First-principles data

3C-SiC, substitutional iron impurity at the silicon site, charge +1, 1 unpaired electron, no free-carrier scattering, 1e20 defects/cm³ by r2SCAN + T-matrix and Boltzmann transport (remark: this method missed its lab check on dopants that give free carriers; the defect's scattering is probably a little low; leaves out scattering by the defect's spin or reorientation) -> average defect scattering rate of 2 THz phonons from the force-constant difference alone 0.062 ns⁻¹, average defect scattering rate of 3 THz phonons from the force-constant difference alone 0.33 ns⁻¹, average defect scattering rate of 4 THz phonons from the force-constant difference alone 1.1 ns⁻¹, average defect scattering rate of 6 THz phonons from the force-constant difference alone 5.6 ns⁻¹, average defect scattering rate of 8 THz phonons from the force-constant difference alone 48 ns⁻¹, average defect scattering rate of 12 THz phonons from the force-constant difference alone 52 ns⁻¹